Simulation summary

Compound; Space group; Case; Method; Remark; Result
CuSiS2Se; C2/m, no. 12; -; r2SCAN+rVV10; -; volume per atom 20.6 Å³ per atom
ordered Sn0.8Ge0.2Te; I4, no. 79; -; DFT-r2SCAN; -; computed energy gap 0.31 eV
ScTiCu; P4/nmm; -; MGGAC; -; density of electronic states g(E) within roughly 0.2 eV on either side of the Fermi level 1.222 states/eV per atom
Ga5C3N; P63mc; on the lattice of Al5C3N; DFT-r2SCAN; -; compression modulus 223 GPa
scandium tantalate; P2_1, no. 4; -; rev-vdW-DF2; -; m_e* 2.07 m_e
Ag2AlInO4; P2/m; -; optB86b-vdW; -; volume per atom 12.9 Å³ per atom
orthorhombic lanthanum tantalate; -; -; MS-PBEl; doubtful: it includes the strain energy of another functional's geometry; energy relative to the Pbca phase -10.89 meV atom⁻¹
Na2SiMoN4; I-4, no. 82; -; DFT-HSE06; -; compression modulus 84 GPa